Simulation summary

Within PET-MAD-S 1.6 (machine-learned potential), ScGa2F9 (#164) (remark: doubtful: the cell and its end members may not have kept one structure) is found to have an energy of mixing from ScF3 and GaF3 in the Pm-3m structure of -2.474 meV/atom.